{"formula": "wurtzite GaN", "sg": "P63mc", "case": "Fe on Ga's site next to Li on Ga's site, charge 0, spin 5/2, about C1 symmetry, nucleus: Li with 4 N at 1.93 to 2.30 Å, part of the defect, 3.17 Å from the atom with the most spin", "xc": "DD-PBE0 on HSE06 geometries", "remark": "the ground state is unsure; may be spin-contaminated; the sign means little, as η is near 1", "⁷Li quadrupolar coupling constant CQ [MHz]": 0.29}
{"formula": "monoclinic gallium oxide", "case": "Li-H pair (Li_Ga–H_i), charge 0, spin 1/2, on the Ga site with 4 O at a mean 1.84 Å, about C1 symmetry, nucleus: Li with 4 O at 1.79 to 2.01 Å, part of the defect, 1.9 Å from the atom with the most spin", "xc": "HSE06 hybrid DFT", "remark": "the sign means little, as η is near 1", "⁷Li quadrupolar coupling constant CQ [MHz]": 0.21, "η_EFG": 1}